Simulation summary

Calculations on NiCu2Ag [P4/mmm] (in the NiCu2Zn lattice) with PBEsol yield a mean NN distance of 2.504 angstrom and an average distance from the Ag site to its 12 nearest neighbors of 2.529 angstrom. With PBEsol, we obtain for LiCdAs [F-43m] (in the LiZnAs lattice) a mean NN distance of 2.550 angstrom and an average distance from the Cd site to its 4 nearest neighbors of 2.550 angstrom. With PBEsol, we obtain for ScAl2N3 [I-4m2] (in the GaAl2N3 lattice) a mean NN distance of 1.890 angstrom and an average distance from the Sc site to its 4 nearest neighbors of 2.014 angstrom. With PBEsol, we obtain for ordered Sc0.5Ga0.5YN2 [R-3m] (in the ScIn2GaN4 lattice) a mean NN distance of 2.219 angstrom and an average distance from the Y site to its 6 nearest neighbors of 2.313 angstrom. With PBEsol, we obtain for body-centered tetragonal In (ε = +3% along [100], all other strain components zero) a mean NN distance of 3.304 angstrom. With PBEsol, we obtain for AlAs (+1.6% equibiaxial strain in (111), other strain components zero) a mean NN distance of 2.476 angstrom, a shortest As–neighbor distance in the first coordination shell of 2.476 angstrom and a maximum first-shell bond length around arsenic of 2.492 angstrom. With PBEsol, we obtain for InP (+2% equibiaxial strain in (111), other strain components zero) a mean NN distance of 2.567 angstrom, a shortest P–neighbor distance in the first coordination shell of 2.567 angstrom and a maximum first-shell bond length around phosphorus of 2.584 angstrom. With PBEsol, we obtain for RhSe2 [Pa-3] (on the lattice of CoSe2) a mean NN distance of 2.374 angstrom and an average distance from the Rh site to its 6 nearest neighbors of 2.374 angstrom. Calculations on TaCoNiAl [P4mm] (on the lattice of TaRuNiAl) with PBEsol yield a mean NN distance of 2.570 angstrom and an average distance from the Co site to its 14 nearest neighbors of 2.780 angstrom. With PBEsol, we obtain for ZrPtGe [F-43m] (+2% equibiaxial strain in (111), other strain components zero) a mean NN distance of 2.663 angstrom, a shortest Ge–neighbor distance in the first coordination shell of 2.658 angstrom and a maximum first-shell bond length around germanium of 2.699 angstrom. Calculations on NaTl-type LiZn ([001], [110] shear strain component = +1.8%) with PBEsol yield a mean NN distance of 2.600 angstrom, a shortest Li–neighbor distance in the first coordination shell of 2.597 angstrom and a maximum first-shell bond length around lithium of 2.649 angstrom. With PBEsol, we obtain for Na [Im-3m] (+1.12% shear strain between [110] and [001]) (remark: doubtful) a mean NN distance of 3.594 angstrom, a shortest Na–neighbor distance in the first coordination shell of 3.594 angstrom and a maximum first-shell bond length around sodium of 3.632 angstrom. Calculations on AlB2-type NbB2 (ε = +1% along [0001], all other strain components zero) with PBEsol yield a mean NN distance of 2.004 angstrom, a shortest Nb–neighbor distance in the first coordination shell of 2.440 angstrom and a maximum first-shell bond length around niobium of 2.440 angstrom. Calculations on Au2S [Pn-3m] (+2% biaxial strain in the (001) plane, other dimensions held) with r2SCAN yield a mean NN distance of 2.315 angstrom, a shortest Au–neighbor distance in the first coordination shell of 2.315 angstrom and a maximum first-shell bond length around gold of 2.315 angstrom. With PBEsol, we obtain for YPt2 [Fd-3m] (on the lattice of LaPt2) a mean NN distance of 2.897 angstrom and an average distance from the Y site to its 16 nearest neighbors of 3.248 angstrom. With PBEsol, we obtain for InAs [P63mc] (on the lattice of InSb) a mean NN distance of 2.818 angstrom and an average distance from the As site to its 4 nearest neighbors of 2.823 angstrom. Calculations on zinc blende BP (ε = -3% along [111], all other strain components zero) with PBEsol yield a mean NN distance of 1.915 angstrom, a shortest B–neighbor distance in the first coordination shell of 1.915 angstrom and a maximum first-shell bond length around boron of 1.944 angstrom. Calculations on β-SiC (+3% equibiaxial strain in (110), other strain components zero) with PBEsol yield a mean NN distance of 1.911 angstrom, a shortest Si–neighbor distance in the first coordination shell of 1.911 angstrom and a maximum first-shell bond length around silicon of 1.937 angstrom. Calculations on InAlO3 [R3m] (-1.5% biaxial strain in the (0001) plane, other dimensions held) with PBEsol yield a mean NN distance of 1.920 angstrom, a shortest O–neighbor distance in the first coordination shell of 1.844 angstrom and a maximum first-shell bond length around oxygen of 1.888 angstrom. Calculations on 2H-MoSSe (+2% equibiaxial strain in (0001), other strain components zero) with rev-vdW-DF2 yield a mean NN distance of 2.471 angstrom, a shortest Se–neighbor distance in the first coordination shell of 2.549 angstrom and a maximum first-shell bond length around selenium of 2.549 angstrom. Calculations on rhombohedral KNbO3 (ε = +1% along [0001], all other strain components zero) with PBEsol yield a mean NN distance of 2.072 angstrom, a shortest Nb–neighbor distance in the first coordination shell of 1.898 angstrom and a maximum first-shell bond length around niobium of 2.129 angstrom. Calculations on TiMo2 [I4/mmm] (on the lattice of WMo2) with PBEsol yield a mean NN distance of 2.686 angstrom and an average distance from the Ti site to its 8 nearest neighbors of 2.750 angstrom. With PBEsol, we obtain for δ-AuSn (+3% equibiaxial strain in (11-20), other strain components zero) a mean NN distance of 2.883 angstrom, a shortest Au–neighbor distance in the first coordination shell of 2.853 angstrom and a maximum first-shell bond length around gold of 2.919 angstrom. With r2SCAN, we obtain for HfSiC2 [P-4m2] (+1.5% equibiaxial strain in (001), other strain components zero) a mean NN distance of 2.018 angstrom, a shortest Si–neighbor distance in the first coordination shell of 1.973 angstrom and a maximum first-shell bond length around silicon of 1.973 angstrom.